{"compound": "BiPbSbZn", "space_group": "R3m, #160", "method": "r2SCAN+rVV10", "mean atomic volume [Å³ per atom]": 33.8}